δ-tungsten mononitride (P-6m2, hexagonal) by SevenNet-0 (machine-learned potential) -> arithmetic mean of the Voigt and Reuss shear moduli 95.74 GPa, Hill-averaged Young's modulus 265.6 GPa, E − EWZ 14.13 meV/atom [measured: WN (phase not stated): Young's modulus = 390 GPa (single crystal)]
monoclinic ZrPtPd2Ge2 (P2/m, monoclinic) by PET-OMAD-S (machine-learned potential) -> arithmetic mean of the Voigt and Reuss shear moduli 22.58 GPa, Hill-averaged Young's modulus 64.42 GPa
V3Fe3Ga2C2 (P-4m2) by MACE-MPA-0 (machine-learned potential) -> arithmetic mean of the Voigt and Reuss shear moduli 90.94 GPa, Hill-averaged Young's modulus 236.2 GPa, C11 362.9 GPa, C12 114.5 GPa, C13 113.3 GPa, C33 351.9 GPa
rock-salt aluminum arsenide (Fm-3m, cubic) by MACE-MPA-0 (machine-learned potential) -> arithmetic mean of the Voigt and Reuss shear moduli 38.17 GPa, Hill-averaged Young's modulus 99.13 GPa, E − EWZ 270.7 meV/atom, polycrystalline Poisson's ratio ν (Hill average) 0.298, longitudinal wave speed cL in a polycrystal 5.369 km s⁻¹, transverse wave speed cT in a polycrystalline solid 2.878 km s⁻¹ [measured: AlAs (F-43m): shear modulus = 44 GPa, Young's modulus = 116 GPa, longitudinal speed of sound = 5.7 km/s (approximate, derived from GaAs/AlAs superlattice line frequencies with elastic model, along growth axis, Raman folded acoustic phonons); AlAs (zincblende, F-43m): Poisson's ratio = 0.26]